Computed values

[Cr(C3H4N2)(H2O)5]3+ (solvent: water), octahedral, quartet, ligand bound by 1 ring N, protonated at ring N; ligand, in any protonation state: pyrazole / B3LYP-D4/C-PCM with 12 explicit outer waters / mean bond length from Cr to the ligand's ring N: 2.038 Å / mean bond length from Cr to water: 1.997 Å / number of hydrogen bonds donated to the outer waters: 10 / number of hydrogen bonds accepted from the outer waters: 1
2×1-reconstructed Si(100) slab with both atoms of every dimer singly F-terminated, Ga atom (in C2H6Ga; bonded to 2 C, and to Si of the surface) of reacted GaMe3 (split into C2H6Ga (on Si) and CH3 (on Si)), surface concentration Γ = 0.85 nm⁻² / r2SCAN ΔSCF on r2SCAN+rVV10 geometries (remark: its lab check passed, but had no case like this; its calibration, in a metal, may not carry over; other products may be lower) / core-level Ga 2p3/2 binding energy (from the vacuum level of the adsorbate-free surface, calibrated to one measured line): 1122.83 eV
the reaction AlH3I* → AlH2I* + H* on Al-terminated γ-TiAl(110) / r2SCAN+rVV10//rev-vdW-DF2 (remark: this method puts whole depositions too far uphill; a bond is so stretched that an adsorbate may be little more than its pieces; the slab's lower magnetic state isn't used) / reaction energy (each species adsorbed separately): -0.32 eV
a-InZnO (In:Zn = 1:1), Zn atom (bonded to 3 O; to 4 O without the defect; 2.22 Å from the defect) at an O vacancy (charge 0; the missing O was bonded to 2 In and 3 Zn; nearest metals Zn at 1.7 Å, In at 2.0 Å, Zn at 2.2 Å, Zn at 2.6 Å and In at 2.6 Å) / LAK on r2SCAN geometries (remark: such values missed their lab check; a learned potential made the glass; the sign means little, as η is near 1) / quadrupole coupling C_Q of ⁶⁷Zn: 43.8 MHz
IrAl(110), Al/Ir-terminated: CH* → C* + H* / rev-vdW-DF2 (remark: not checked against measurements) / reaction energy (each species adsorbed separately): 0.35 eV
theta-Al2O3, complex of a vacant Al site and H in an interstitial position (Va_Al–H_i), charge-state-specific ground-state geometry / DFT (r2SCAN) (remark: the supercell may bias an open shell's anisotropy; not checked against measurements) / lowest principal value of the elastic dipole (positive if it expands the crystal) (charge -1, Fermi level at the valence band top): -13.1 eV / middle principal value of the elastic dipole (positive if it expands the crystal) (charge -1, Fermi level at the valence band top): -4.6 eV / highest principal value of the elastic dipole (positive if it expands the crystal) (charge -1, Fermi level at the valence band top): 7.4 eV
dissociation of adsorbed CH3N(C)CH2CH2NC into adsorbed CH3N(C)CH2CHNC and H on the Al/Co-terminated CoAl(110) surface / r2SCAN+rVV10//rev-vdW-DF2 (remark: the same calculation in rev-vdW-DF2 missed its lab check; the slab's lower magnetic state isn't used) / activation barrier from the adsorbed reactant: 1.43 eV
tetragonal WSi2 (I4/mmm), vacancy-mediated migration of Pt, occupying the Si lattice site, associated with a missing Si atom / optB86b-vdW on r2SCAN geometries (remark: not checked against measurements; activation energies built on it missed their lab check) / migration barrier (within the (001) plane): 0.52 eV / upper bound on the migration barrier (in all three dimensions): 2.36 eV / top of the highest hop in which the guest moves (above the lowest guest-vacancy pair): 0.31 eV
3C-SiC (F-43m), Gd on Si's site / DFT (r2SCAN) (remark: this charge state isn't settled) / Bader charge of the Gd atom (defect charge +2): 1.74 e
(2×2)-O_fcc/Ir(111) at θ_O = 0.25, Cl atom (in Cl2Si; bonded to Si) of reacted SiHCl3 (split into Cl2Si (on Ir and O), H (on O) and Cl (on Ir)), surface concentration Γ = 0.98 nm⁻² / r2SCAN ΔSCF on r2SCAN+rVV10 geometries (remark: its lab check passed, but had no case like this; other products may be lower) / core-level Cl 2p3/2 binding energy (from the Fermi level, calibrated to one measured line): 198.92 eV
aqueous-phase peracetic acid oxidation of the Si-Ge bond in a SiH(GeH3)(OH)-GeH3 cluster representing SiGe, explicit solvation by 3 extra waters, 1 molar etchant, oxidation in more than one elementary step / ωB97M-V/C-PCM//B3LYP-D4 (remark: this method missed its lab check; ωB97M-V's barriers for Ge and SiGe are far above those from measured etch rates) / Gibbs energy barrier at 25 °C (largest rise from the reactants or any minimum reached first): 85.5 kJ/mol / log10 of the Eyring rate per bond in s⁻¹ (25 °C, 1 mol/L of etchant): -2.2
freestanding (0001)-oriented film of wurtzite AlN (P63mc, 10 cation layers thick), adsorption of OH⁻ at the positive polar face and H⁺ at the opposite face, each at an areal density of 3 per 33 Å², 2×2 cell / r2SCAN+rVV10 (remark: not checked against measurements) / surface stress along the cell's 6.20 Å edge (positive if tensile): 3.26 N/m / surface stress perpendicular to the cell's 6.20 Å edge (positive if tensile): 3.42 N/m / magnitude of the shear surface stress along the cell's 6.20 Å edge: 0.29 N/m
bare Ru(0001) slab, C atom (bonded to 2 N, and to 3 Ru of the surface) of intact adsorbed 1,3-dimethylimidazol-2-ylidene, surface concentration Γ = 0.99 nm⁻² / r2SCAN ΔSCF on r2SCAN+rVV10 geometries (remark: not checked against measurements) / core-level C 1s binding-energy shift (relative to C bonded to 2 N in gaseous IMe, after adding the adsorbate-free surface's work function): 0.23 eV / initial-state part of the C 1s shift (relative to C bonded to 2 N in gaseous IMe, after adding the adsorbate-free surface's work function): 3.72 eV / final-state (screening) part of the C 1s shift (relative to C bonded to 2 N in gaseous IMe, after adding the adsorbate-free surface's work function): -3.49 eV
amorphous SiO2 with 4.1 F atoms/nm², surface O atom (bonded to Si, and to B of the adsorbate; level with the adsorbate-free surface's top heavy atom) beside reacted BCl3 (split into BCl2 (on O) and Cl (on Si)), surface concentration Γ = 0.69 nm⁻² / r2SCAN ΔSCF on r2SCAN+rVV10 geometries (remark: its lab check passed, but had no case like this; one small patch, and a learned potential made the glass; the surface is metastable, as it has a lower form; other products may be lower) / core-level O 1s binding energy (from the vacuum level of the adsorbate-free surface, calibrated to one measured line): 539.28 eV / core-level O 1s binding-energy shift (relative to the substrate's own line): 0.48 eV / initial-state part of the O 1s shift (relative to the substrate's own line): 0.35 eV / final-state (screening) part of the O 1s shift (relative to the substrate's own line): 0.13 eV
melt-quenched amorphous InGaZnO4 (quench rate 3 K/ps), Ga atom (neighbours O at 1.79, 1.85, 1.89 and 1.92 Å; nearest metal Zn at 2.82 Å; 4.07 Å from the defect) at an O vacancy holding one H (charge 0; as H on metal; the missing O was bonded to 1 In, 1 Ga and 1 Zn; nearest metals Zn at 1.7 Å, In at 2.0 Å, Ga at 2.4 Å, Ga at 3.4 Å and Ga at 3.6 Å) / HSE06 on r2SCAN geometries (remark: not checked against measurements; a learned potential made the glass; this method's Ga and In couplings were 30 to 70% too small in two measured radicals; the isotropic part lacks core polarization; this form is never the stable one in HSE06) / isotropic ⁶⁹Ga hyperfine coupling: 42.3 MHz / principal ⁶⁹Ga hyperfine value (smallest in size): 40.2 MHz / principal ⁶⁹Ga hyperfine value (middle in size): 40.5 MHz / principal ⁶⁹Ga hyperfine value (largest in size): 46.2 MHz
(0001) surface of β-Si3N4 bearing 6.0 NH2 and 6.0 NH per square nanometer, band of the twist of NH2 bonded to two Si (mixed with the Mo-N stretch of N bonded to Mo and Si; the higher in wavenumber of 2 such; one mode per cell) at the reacting site after the step N-MoF5* + NH3 → N-MoF4(NH2)* + HF (earlier: MoF6 binds at N-H and loses F as HF; one surface proton had also moved), A_cell = 1.5 nm² / rev-vdW-DF2 (remark: not checked against measurements; the product may have lower forms) / infrared intensity (per cell, field normal to the surface): 15 km/mol